Calculated properties

| Compound | Case | Method | Remark | Result |
|---|---|---|---|---|
| reaction Al(CH3CH(CH2)CH3)(dmap)* → Al(dmap)* + CH3CH(CH2)CH3* on Al/Cu-terminated η2-CuAl(001) (axes b < c < a) | dmap: 1-dimethylamino-2-propoxide | optB88-vdW//rev-vdW-DF2 | the same calculation in rev-vdW-DF2 missed its lab check | activation barrier relative to the adsorbed reactant 0.96 eV |
| Si dangling bond backed by Si_2O, with added OH, in the interface region of HfSiO4 on a Si(001) substrate | bottom interface Si(001)/HfSiO4, no. 2, 0.6 Å on the Si side | r2SCAN | one site in one model; the site was built around H, so may be tight; a lower structure may be missing; not checked against measurements | passivation reaction energy (exothermic negative), exchanging atoms with O2 and H2 gas molecules, Fermi level at mid-gap of silicon -4.49 eV; passivation energy with H2O, releasing 1/2 H2 (negative if exothermic, Fermi level at Si midgap) -2.01 eV |